DFT results

compound; symmetry; case; theory; remark; result
Sr2CoN2O8; No. 12; -; MACE-MPA-0 (machine-learned potential); without LO-TO splitting; highest zone-center phonon 978 cm-1
PbSrTi2O6; No. 123; 6 GPa; mBJ; doubtful; electron effective mass 0.81 m_e
IrSbSe; No. 14; -; HSE06; -; theoretical smallest direct gap 1.431 eV
Nb2PtPd3; No. 25; -; OFR2; doubtful: it includes the strain energy of another functional's geometry; formation energy -0.53 eV/atom
C2P2Te3; No. 62; -; r2SCAN+rVV10; -; "density 3.892 g/cm³; mean distance to the nearest neighbour 1.869 Å; lattice constant a 10.82 Å; lattice constant b 15.04 Å; lattice constant c 4.916 Å; mean distance from the P site to its first shell of neighbours 1.591 Å"
Mg3BN3; No. 123; -; r²SCAN; -; theoretical smallest direct gap 0.842 eV
Sc2Rh4CdAl; P4/mmm; -; vdW-DF3-opt1; -; volume 15.4 Å³/atom
Nb3Zr2W3; No. 71; -; r²SCAN; -; elastic Debye temperature 247.2 K
Lu5Se4O; No. 139; -; PBEsol; -; density of states within about 0.2 eV of the Fermi level 0.392 states/eV per atom
AuInSTe; No. 160; -; r²SCAN; -; formation energy -0.28 eV/atom
ordered Cs2AuAs0.5P0.5; No. 38; [100] axis strained uniaxially by -1.6%; HSE06; -; theoretical band gap 1.43 eV
TaGe; No. 216; -; r²SCAN; -; volume 24.6 Å³/atom
P4N6O; Pnnm; -; HSE06; -; theoretical band gap 6.04 eV
KYHfTiO6; F-43m; on the lattice of KLaHfTiO6; HSE06; -; theoretical smallest direct gap 3.730 eV
In2AlP2As; No. 8; -; evGW0@r2SCAN; -; theoretical smallest direct gap 1.812 eV
SrCo2O3; No. 65; -; PET-OMat-S (machine-learned potential); -; bulk modulus 75 GPa